When Ni3F10 [P-1, No. 2] is calculated with r2SCAN+U, the formation energy is -1.66 eV per atom.

When AgHS [P213, No. 198] is calculated with r2SCAN, the formation energy is -0.10 eV per atom.